a free-standing (100) film of 6 cation layers cut from α-PbO2-type (Pbcn) TiO2, indexed on a 4.5 × 5.5 × 4.9 Å cell, with 1 HF taken up on each face per 27 Å² cell by one-shot HSE06 on r2SCAN+rVV10 orbitals and geometries (remark: not checked against measurements; these methods wrongly put other TiO2 phases below rutile) -> energy relative to bulk rutile (P42/mnm) and isolated HF at 0 K 52.1 meV per cation, bulk energy difference ΔE (parent crystal minus P42/mnm rutile) -8.7 meV per cation